First-principles data

Crystal; Case; Theory; Remark; Result
transfer of a N(CH₃)₂ ligand from adsorbed Mo((CH₃)₃CN)2(N(CH₃)₂)2 to the Mo(110) surface, giving Mo((CH₃)₃CN)2(N(CH₃)₂)* + N(CH₃)₂*, with 11.4 Si atoms per nm² already adsorbed; simulation cell of 1.75 nm² in the surface plane; harmonic transition-state theory on r2SCAN+rVV10//rev-vdW-DF2; "the same calculation in rev-vdW-DF2 missed its lab check on clean surfaces' barriers; the surface itself rearranges; may be too fast, as any rise to the separated fragments isn't counted"; "log10 of the forward rate constant in s⁻¹ (200 °C) 5.5; log10 of the forward rate constant in s⁻¹ (300 °C) 7.0; log10 of the forward rate constant in s⁻¹ (400 °C) 8.0; log10 of the reaction probability per collision from the gas (300 °C) 0.0"
Ir(acac)(CO)₂* → Ir(CH₃C(O)CC(CH₃)O)(CO)₂* + H* on Ir(111) with 23.0 preadsorbed B atoms per nm²; 1.61 nm² cell, acac: acetylacetonate; harmonic transition-state theory on r2SCAN+rVV10//rev-vdW-DF2; "the same calculation in rev-vdW-DF2 missed its lab check on clean surfaces' barriers; the layer has a lower arrangement that the search missed; the search may have missed a lower arrangement of the layer; may be too fast, as any rise to the separated fragments isn't counted"; "log10 of the forward rate constant in s⁻¹ (200 °C) -11.0; log10 of the forward rate constant in s⁻¹ (300 °C) -6.6; log10 of the forward rate constant in s⁻¹ (400 °C) -3.5; log10 of the reaction probability per collision from the gas (300 °C) -2.4"
CH₃CH₂CH₃* → CH₃CH₂CH₂* + H*, Al/Cu-terminated η2-CuAl(001), axes b < c < a; -; harmonic transition-state theory on optB88-vdW//rev-vdW-DF2; the same calculation in rev-vdW-DF2 missed its lab check on barriers; "log10 of the forward rate constant in s⁻¹ (200 °C) -1.7; log10 of the forward rate constant in s⁻¹ (300 °C) 0.7; log10 of the forward rate constant in s⁻¹ (400 °C) 2.3; log10 of the backward rate constant in s⁻¹ (300 °C, per site at unit coverages) -0.6; log10 of the reaction probability per collision from the gas (300 °C) -11.2"
N₂H₄* → 2 NH₂* on acac-precovered Rh(211) (1.7 acac/nm²); 1.78 nm² cell, acac: acetylacetonate; harmonic transition-state theory on rev-vdW-DF2; this method missed its lab check on clean surfaces' barriers; "log10 of the forward rate constant in s⁻¹ (200 °C) 9.9; log10 of the forward rate constant in s⁻¹ (300 °C) 10.7; log10 of the forward rate constant in s⁻¹ (400 °C) 11.2; log10 of the backward rate constant in s⁻¹ (300 °C, per site at unit coverages) -7.6"
the reaction N2H4* → NH2NH* + H* on Ru(10-15) precovered with 1.2 dmbd per nm²; 1.69 nm² cell, dmbd: 2,3-dimethylbutadiene; harmonic transition-state theory on optB88-vdW//rev-vdW-DF2; the same calculation in rev-vdW-DF2 missed its lab check on clean surfaces' barriers; "log10 of the forward rate constant in s⁻¹ (200 °C) 8.3; log10 of the forward rate constant in s⁻¹ (300 °C) 9.2; log10 of the forward rate constant in s⁻¹ (400 °C) 9.8; log10 of the backward rate constant in s⁻¹ (300 °C, per site at unit coverages) 3.9"
reaction C2H6* → 2 CH3* on Mo/Si-terminated tetragonal MoSi2(110); -; harmonic transition-state theory on rev-vdW-DF2; this method missed its lab check on barriers; "log10 of the forward rate constant in s⁻¹ (200 °C) -14.9; log10 of the forward rate constant in s⁻¹ (300 °C) -10.2; log10 of the forward rate constant in s⁻¹ (400 °C) -6.9; log10 of the backward rate constant in s⁻¹ (300 °C, per site at unit coverages) -5.3; log10 of the reaction probability per collision from the gas (300 °C) -21.9"
reaction Cu(hfac)(vtms)* → Cu(hfac)* + vtms* on Cu(111); hfac: hexafluoroacetylacetonate, vtms: vinyltrimethylsilane, SiC5H12; harmonic transition-state theory on optB88-vdW//rev-vdW-DF2; "the same calculation in rev-vdW-DF2 missed its lab check on barriers; only an estimate, as no saddle converged"; "log10 of the forward rate constant in s⁻¹ (200 °C) 4.6; log10 of the forward rate constant in s⁻¹ (300 °C) 5.9; log10 of the forward rate constant in s⁻¹ (400 °C) 6.9; log10 of the backward rate constant in s⁻¹ (300 °C, per site at unit coverages) 10.7; log10 of the reaction probability per collision from the gas (300 °C) 0.0"
the reaction Si2Cl6* → SiCl2SiCl3* + Cl* on Si-terminated CoSi2(111) precovered with 2.7 Me-amd per nm²; 1.49 nm² cell, Me-amd: N,N'-dimethylacetamidinate; harmonic transition-state theory on rev-vdW-DF2; "this method missed its lab check on clean surfaces' barriers; the layer has a lower arrangement that the search missed; the barrier may be too low, as DFT didn't follow the whole path; may be too fast, as any rise to the separated fragments isn't counted"; "log10 of the forward rate constant in s⁻¹ (200 °C) 10.8; log10 of the forward rate constant in s⁻¹ (300 °C) 11.2; log10 of the forward rate constant in s⁻¹ (400 °C) 11.5; log10 of the reaction probability per collision from the gas (300 °C, if the layer doesn't block it) -0.9"
reaction Ni(acac)2* → Ni(acac)* + acac* on Al/Ni-terminated NiAl(110) precovered with 4.9 C2H5 per nm²; 1.64 nm² cell, acac: acetylacetonate; harmonic transition-state theory on RPBE//rev-vdW-DF2; "the layer rearranges into a higher form than its reference, and a lower one may exist; getting through the layer probably has a higher barrier; DFT didn't follow the whole path; may be too fast, as any rise to the separated fragments isn't counted; the reactant is unbound in this method, so this means little"; "log10 of the forward rate constant in s⁻¹ (200 °C) -14.7; log10 of the forward rate constant in s⁻¹ (300 °C) -10.1; log10 of the forward rate constant in s⁻¹ (400 °C) -6.8"
Ni(CO)₃(a) → Ni(CO)₂(a) + CO(a) at the Al-terminated Ni₂Al₃(101̄1) surface; -; harmonic transition-state theory on RPBE//rev-vdW-DF2; a bond is so stretched that an adsorbate may be little more than its pieces; "log10 of the forward rate constant in s⁻¹ (200 °C) 10.9; log10 of the forward rate constant in s⁻¹ (300 °C) 11.3; log10 of the forward rate constant in s⁻¹ (400 °C) 11.5"
the reaction RuCl4* → RuCl3* + Cl* on Al-terminated RuAl(100) precovered with 16.7 H per nm²; 1.07 nm² cell; harmonic transition-state theory on RPBE//rev-vdW-DF2; "the layer rearranges into a higher form than its reference, and a lower one may exist; it may split as it lands; may be too fast, as any rise to the separated fragments isn't counted"; "log10 of the forward rate constant in s⁻¹ (200 °C) 5.8; log10 of the forward rate constant in s⁻¹ (300 °C) 7.1; log10 of the forward rate constant in s⁻¹ (400 °C) 7.9"
the reaction Zr(CH3)CpCl2* + H* → ZrCpCl2* + CH4* on Al-terminated D023-ZrAl3(110); -; harmonic transition-state theory on RPBE//rev-vdW-DF2; -; "log10 of the forward rate constant in s⁻¹ (200 °C, per site at unit coverages) 4.7; log10 of the forward rate constant in s⁻¹ (300 °C, per site at unit coverages) 6.1; log10 of the forward rate constant in s⁻¹ (400 °C, per site at unit coverages) 7.1; log10 of the backward rate constant in s⁻¹ (300 °C, per site at unit coverages) -5.3"
reaction H2* + Cl* → HCl* + H* on Ni/Si-terminated NiSi(010) (axes b < a < c); -; harmonic transition-state theory on RPBE//rev-vdW-DF2; -; "log10 of the forward rate constant in s⁻¹ (200 °C, per site at unit coverages) 3.9; log10 of the forward rate constant in s⁻¹ (300 °C, per site at unit coverages) 5.3; log10 of the forward rate constant in s⁻¹ (400 °C, per site at unit coverages) 6.3; log10 of the backward rate constant in s⁻¹ (300 °C, per site at unit coverages) 10.1"